DFT results

We ran ωB97M-V//ωB97X-D3(BJ) on the gas-phase protolysis Sc(acac)3 + HCl → Sc(acac)2Cl + Hacac (Hacac: acetylacetone (enol), acac: acetylacetonate) (remark: this method missed its lab check on activation energies; the saddle lies below the separated products) and found that its activation enthalpy at 298 K relative to the separated reactants on the singlet surface is 2.2 kJ/mol.